First-principles data

Calculations on Y2CrO5 (Pnma) with r2SCAN+U shifted to the HSE06 gap yield a refractive index at 589 nm (along a) of 2.05, a refractive index at 589 nm (along b) of 2.06 and a refractive index at 589 nm (along c) of 2.07. Calculations on SrAgSb (P63/mmc) with r2SCAN+rVV10 shifted to the HSE06 gap yield a refractive index at 589 nm (across c) of 4.54 and a refractive index at 589 nm (along c) of 4.31.